Crystal, System, Functional, Remark, Increase in infrared intensity per cell (equivalent single line of the same height) [km/mol]
α-cristobalite SiO2(101) with 4.9 single silanols per nm², "gain peak (mostly the bend of OH bonded to Al and Si) in the infrared difference spectrum (after less before, reacting groups only, field normal to the surface, 20 cm-1 line width) of the step O-SiMe3* + AlCl3 → O-AlCl2* + SiMe3Cl (earlier: SiMe3(NMe2) binds at O-H and loses NMe2 as HNMe2), 1.6 nm² cell", r2SCAN+rVV10, not checked against measurements; the product may have lower forms, 82